Mo substituting for Si at the coincidence interface of tetragonal MoSi2(110) with bcc Ta(110), one antisite per 1.06 nm² of interface, 3:7 surface-cell match, rotation angle 24.7°, Ta under 1.4% and -3.1% in-plane strain / r2SCAN meta-GGA (remark: not checked against measurements; an idealized interface, with no sites tried inside the Ta; the conductor would break within itself first) / antisite free-surface segregation energy, MoSi2 fracture surface vs bulk MoSi2 substitutional site (negative if favourable): -3.02 eV
S substituting for Si at the coincidence interface of tetragonal MoSi2(110) with Ti-terminated TiN(111), one solute atom per 0.71 nm², matched at 4:9 surface cells, rotated by 0.1°, TiN strained by 0.9% and 0.6% / r2SCAN meta-GGA (remark: not checked against measurements; an idealized interface, with no sites tried inside the TiN; the conductor would break within itself first) / EFS^seg, bulk MoSi2 substitutional site to MoSi2 fracture surface (negative if bound): -2.72 eV
Cl_Si substitutional defect at the coincidence-site interface of tetragonal-phase MoSi2(110) and Ta-terminated WC-structured TaN(0001), area per solute 0.71 nm², supercell with 4:9 surface cells, rotation angle 0.1°, in-plane strains in TaN of 2.8% and 2.5% / r2SCAN meta-GGA (remark: not checked against measurements; an idealized interface, with no sites tried inside the TaN; the host has moments that may be an artifact; the conductor would break within itself first) / E_seg at the TaN fracture surface vs. a bulk MoSi2 substitutional site (negative = bound): -6.62 eV
Cl substituting for Mo at the coincidence interface of tetragonal MoSi2(110) with Si-terminated 3C-SiC(111), area per solute 0.71 nm², supercell with 4:9 surface cells, rotation angle 0.1°, in-plane strains in SiC of -2% and -2.3% / r2SCAN meta-GGA (remark: not checked against measurements; an idealized interface, with no sites tried inside the SiC; includes a transfer of charge that parted faces wouldn't have) / E_seg at the SiC fracture surface vs. a bulk MoSi2 substitutional site (negative = bound): -8.22 eV